RPBE run on C₁₈Nb₆O₂Zr₁₃ (R-3m), (0001) surface plane, slab: large finished: F adsorption energy (RPBE) = 1.10 eV